Calculated properties

[r²SCAN] Ti2MnO4 [Pnnm], (021) facet: WF = 3.53 eV
[r²SCAN] Pt2NiHf3 [Cmcm], (110) facet, without spin polarization: WF = 4.21 eV
[r²SCAN] AlZn2Cu3Pt8Ni2 [P4/mmm], (100) facet: WF = 4.73 eV
[r²SCAN] Zr3SnC2Sb [P21/m], (001) surface: WF = 5.21 eV